DFT results

DFT (r2SCAN) run on O6SnSr2Ti (P4/mmm, #123), under 7.5 GPa (remark: doubtful) finished: harmonic mean of the directional hole effective masses = 1.099 m_0
DFT (r2SCAN) run on HfO6RuSr2 (C2/m, #12), biaxial ε_∥ = +1.5%, (001) plane finished: net magnetization = 0.2 Bohr magnetons per atom
PBE+D3(BJ) run on Mo2S5Se3Ta2 (Pm, #6) finished: lattice parameter a = 5.684 angstrom, cell parameter along the b axis = 3.281 angstrom, unit-cell edge length c = 12.20 angstrom, D_calc = 6.940 g/cm³, ⟨d_NN⟩ = 2.453 angstrom, angle between the a and c axes of the conventional cell = 90.31 deg
PET-OMat-S+D3(BJ) (machine-learned potential) run on ordered HgSe0.5Te0.5 (P-4m2, #115), [110]–[001] shear strain: +3.6% finished: energy relative to the unstrained structure = 1.448 meV per atom, shear stress = 0.408 GPa